AgAu5Sn (C2/c) by DFT (r2SCAN) -> dNN(Au–Au) 2.76 Å, minimum gold–tin bond distance d_min 2.78 Å, minimum silver–gold bond distance d_min 2.85 Å
SrCaCdAsP (Cmc21) by r²SCAN+rVV10 -> EFG tensor eigenvalue Vzz for Sr 3.22 ×10²¹ V/m², quadrupole asymmetry parameter for strontium 0.21, magnitude of the Sr quadrupole coupling constant 23.7 MHz, highest-frequency Sr NQR line 3.94 MHz, EFG tensor eigenvalue Vzz for Ca 1.49 ×10²¹ V/m², quadrupole asymmetry parameter for calcium 0.42